Simulation summary

Compound  System  Functional  Remark  Result
interstitial H at the (211) twin boundary in θ-CuAl2  1.36 solute atoms per nm²  r²SCAN  may include another fault beside the boundary  minimum H-Al internuclear distance 1.79 Å; dilation normal to the GB plane relative to the clean GB 0.02 Å
CH2CNCH2* on Al-terminated RuAl(100)  -  r2SCAN+rVV10//rev-vdW-DF2  the same calculation in rev-vdW-DF2 missed its lab check  formation energy referenced to gas-phase CH4, NH3 and H2 3.72 eV